DFT results

- Hf3ZrTiSe10, antimony-on-selenium substitution (site 2 of 10) in a sheet, 1/20 substitution: r2SCAN (remark: doubtful) work function 5.61 eV